When one CO molecule in low-density amorphous SiO$_{2}$ (site of lowest insertion energy in one supercell, nearest atom of the unperturbed glass 3.28 Å from its center, tightest contact C–O 3.23 Å) is calculated with PBE0-D3(BJ) on r2SCAN+rVV10 geometries (remark: not checked against measurements; the glass is a bond-switching model), the dissolution energy (referenced to the free gas, negative if favorable) is -0.32 eV.

When Sn$_{\mathrm{N}}$ in Ta$_{2}$N in P$\bar{3}$1m, no. 162 (lowest-energy inequivalent site) is calculated with PBEsol on r2SCAN geometries (remark: not checked against measurements), the solution energy of Sn relative to bulk Sn and N$_{2}$ is 10.38 eV.

When one Ar atom in amorphous SiBCN (hydrogen content 8 at.%, cell composition Si$_{28}$B$_{24}$N$_{54}$C$_{8}$H$_{10}$) (site of lowest insertion energy in one supercell, nearest atom of the unperturbed glass 2.57 Å from its center, tightest contact Ar–H 2.59 Å) is calculated with r2SCAN+rVV10 (remark: not checked against measurements; the glass is a bond-switching model), the dissolution energy (referenced to the free gas, negative if favorable) is -0.16 eV and the zero-point vibrational energy (ZPVE) correction to the solution energy is 0.02 eV.

We ran r2SCAN on interstitially incorporated Sn in amorphous AlN (charge state q = +1, electron chemical potential at midgap, average over the cells' most stable sites) (remark: not checked against measurements; a learned potential made the glass; the glass settled further in some cells) and found that its E$_{sol}$ (ref. bulk Sn) is 2.61 eV and its solution energy with a gas-phase Sn atom as reference is -0.52 eV.

We ran optB86b-vdW on r2SCAN geometries on Ru$_{\mathrm{Nb}}$ in Nb$_{4}$N$_{3}$ in I4/mmm, no. 139 (lowest-energy inequivalent site) (remark: not checked against measurements) and found that its solution energy of Ru relative to bulk Ru and bulk Nb is 2.31 eV.

We ran r2SCAN on interstitially incorporated P in amorphous WN (relaxed from the largest voids, site-averaged) (remark: not checked against measurements; a learned potential made the glass; the glass settled further at some sites) and found that its E$_{sol}$ (ref. bulk P) is 0.70 eV.

We ran r2SCAN on r2SCAN+rVV10 geometries on one HF molecule in F-doped silicon oxide (SiOF) with 7 at.% F (amorphous Si$_{36}$F$_{8}$O$_{68}$ model) (site of lowest insertion energy in one supercell, nearest atom of the unperturbed glass 2.54 Å from its center, tightest contact H–F 1.69 Å) (remark: not checked against measurements; the glass is a bond-switching model) and found that its dissolution energy (referenced to the free gas, negative if favorable) is -0.34 eV.

We ran RPBE on rescaled r2SCAN geometries on interstitial H in Ni3Si in Pm-3m (most stable site, H next to 6 Ni, H taken from H2 gas) (remark: not checked against measurements) and found that its solution energy without ZPE correction is 0.04 eV and its energy of solution corrected for zero-point vibrations using r2SCAN frequencies is 0.09 eV.

We ran RPBE on C trapped at a vacancy in Fe in Im-3m (ferromagnetic, C next to 5 Fe, including the vacancy's formation, C taken from diamond) (remark: not checked against measurements) and found that its solution energy without ZPE correction is 2.05 eV.

When interstitially incorporated Ge in amorphous SiO$_{2}$ (charge state 0, averaged over the lowest-energy site in each cell) is calculated with r2SCAN (remark: not checked against measurements; a learned potential made the glass), the E$_{sol}$ (ref. bulk Ge) is 2.66 eV and the solution energy with a gas-phase Ge atom as reference is -1.22 eV.

We ran PBE0-D3(BJ) on r2SCAN+rVV10 geometries on one HCl molecule in organosilica glass (SiCOH) with Si:CH3 = 3:1 (model composition Si$_{30}$C$_{10}$O$_{55}$H$_{30}$) (site of lowest insertion energy in one supercell, nearest atom of the unperturbed glass 2.58 Å from its center, tightest contact H–O 1.78 Å) (remark: not checked against measurements; the glass is a bond-switching model) and found that its dissolution energy (referenced to the free gas, negative if favorable) is -0.43 eV.

We ran r2SCAN on one O atom captured by the Al monovacancy in Al$_{3}$Ti in I4/mmm, no. 139 (lowest in energy of the symmetry-distinct Al sites, O coordination: 2 Al + 2 Ti, incl. vacancy formation relative to elemental Al, H$_{2}$O reacting to give trapped O and free H$_{2}$) (remark: not checked against measurements) and found that its solution energy without ZPE correction is 1.42 eV and its E$_{sol}$ (with ZPE) is 1.19 eV.

When an extra Ge atom in amorphous Al2O3 (charge +2, Fermi level at mid-gap, mean over cells' lowest sites) is calculated with r2SCAN+rVV10 on r2SCAN geometries (remark: not checked against measurements; a learned potential made the glass), the E$_{sol}$ (ref. bulk Ge) is 1.27 eV and the solution energy with a gas-phase Ge atom as reference is -2.79 eV.

We ran PBEsol on r2SCAN geometries on Ru on Hf's site in Hf in P63/mmc (remark: not checked against measurements) and found that its dissolution energy of Ru, referenced to bulk Ru is 0.15 eV.

When Al$_{\mathrm{C}}$ in Ti$_{2}$CN in I4$_{1}$/amd, no. 141 (atomically ordered alloy) is calculated with optB86b-vdW on r2SCAN geometries (remark: not checked against measurements), the Al impurity formation energy, referenced to bulk Al and diamond is 6.06 eV.

When an excess Zn atom dissolved in OSG (SiCOH) with 1 methyl : 3 Si (charge state 0, averaged over the lowest-energy site in each cell) is calculated with PBEsol on r2SCAN geometries (remark: not checked against measurements; the glass is a bond-switching model), the E$_{sol}$ (ref. bulk Zn) is 1.52 eV and the solution energy with a gas-phase Zn atom as reference is -0.06 eV.

When an interstitial Cu atom in organosilicate glass (SiCOH) with a single methyl group per Si (charge state q = +1, electron chemical potential at midgap, average over the cells' most stable sites) is calculated with r2SCAN (remark: not checked against measurements; the glass is a bond-switching model), the E$_{sol}$ (ref. bulk Cu) is 2.37 eV and the solution energy with a gas-phase Cu atom as reference is -1.52 eV.

When a single Al interstitial in amorphous sp² BN (charge state q = +3, electron chemical potential at midgap, average over the cells' most stable sites) is calculated with r2SCAN (remark: not checked against measurements; the glass is a bond-switching model; the glass settled further in some cells), the E$_{sol}$ (ref. bulk Al) is 0.74 eV and the solution energy with a gas-phase Al atom as reference is -2.85 eV.

When O$_{\mathrm{i}}$ in Ni$_{2}$Si in Pnma, no. 62 (O incorporated from H$_{2}$O with loss of H$_{2}$, at its preferred site coordinated to 2 Si and 4 Ni) is calculated with PBEsol on rescaled r2SCAN geometries (remark: not checked against measurements), the solution energy without ZPE correction is 2.73 eV and the energy of solution corrected for zero-point vibrations using r2SCAN frequencies is 2.50 eV.

We ran r2SCAN on C trapped at a vacancy of Al in TiAl in P4/mmm (C next to 4 Ti and 1 Al, including the vacancy's formation, C taken from diamond, removed Al referred to the pure element) (remark: not checked against measurements; run without spin, though r2SCAN would give the crystal moments) and found that its solution energy without ZPE correction is 2.08 eV.

When W on Nb's site in NbN in P-6m2 (rich limits set by the pure elements or spontaneous vacancies, ignoring other compounds) is calculated with PBEsol on r2SCAN geometries (remark: not checked against measurements), the heat of solution of bulk tungsten at the Nb-rich limit is 1.38 eV and the heat of solution of bulk tungsten at the N-rich limit is -1.28 eV.

We ran DD-PBE0 on r2SCAN geometries on an extra Al atom in amorphous ZrSiO4 (charge +3, Fermi level at mid-gap, mean over cells' lowest sites) (remark: not checked against measurements; a learned potential made the glass) and found that its solution energy with a gas-phase Al atom as reference is -8.22 eV.

We ran r2SCAN on Pt$_{\mathrm{Si}}$ in CoSi$_{2}$ in Fm$\bar{3}$m, no. 225 (remark: not checked against measurements) and found that its solution energy of Pt relative to bulk Pt and bulk Si is 0.97 eV.

We ran HSE06 on r2SCAN geometries on an extra Al atom in H-free amorphous silicon oxycarbide with 9% C (charge state q = +1, electron chemical potential at midgap, average over the cells' most stable sites) (remark: not checked against measurements; the glass is a bond-switching model; the glass settled further in some cells) and found that its solution energy with a gas-phase Al atom as reference is -3.06 eV.